Simulation summary

According to r2SCAN, the (110) surface of SrSn4 (space group Cmcm) (9.1 Å film) has a vacuum work function of 3.3 eV.
At the LDA level, the (110) surface plane of CaPd<sub>5</sub>Sc<sub>4</sub> (space group P4/mmm) (7.0 Å thick) shows a vacuum work function of 3.2 eV.
At the HSE06 level, a (100)-oriented film of Pd<sub>2</sub>Zn<sub>2</sub>Zr (ca. 11 Å thick, in the ordered crystal's own setting) shows a vacuum work function of 4.4 eV.
According to PBEsol, the (100) surface of CaTiIr2Ge (space group I-4m2) (6.0 Å film) has a vacuum work function of 3.8 eV.
According to r2SCAN, the (100) surface of CaFePN (space group P4/nmm) (3.6 Å film) (remark: doubtful) has a vacuum work function of 3.5 eV.
According to HSE06, a (100) film of Hf2In5 (about 10 Å thick, with Zn for the outermost In) has a vacuum work function of 3.9 eV.
According to r2SCAN+D3(BJ), the (110) surface of Ag4Cu (space group P4/mmm) (4.0 Å film) has a vacuum work function of 4.2 eV.
At the r2SCAN level, the (110) surface of W3Mo4 (space group C2/m) (8.6 Å film) shows a vacuum work function of 4.4 eV.
At the PBEsol level, the (11-20) surface plane of GeLa<sub>2</sub>Ni<sub>2</sub>Si (space group P-6m2) (4.1 Å thick) shows a vacuum work function of 3.8 eV.
At the r2SCAN+D3(BJ)-ATM level, the (110) surface plane of AlAu<sub>5</sub>Mg<sub>4</sub> (space group P4/mmm) (9.2 Å thick) shows a vacuum work function of 4.2 eV.
At the r2SCAN level, the (10-10) surface plane of Ag<sub>5</sub>Cu<sub>4</sub> (space group P31m) (16.5 Å thick) shows a vacuum work function of 4.2 eV.
At the PBEsol level, the (11-20) surface plane of Co<sub>5</sub>Pd (space group P-3m1) (7.6 Å thick) shows a vacuum work function of 4.6 eV.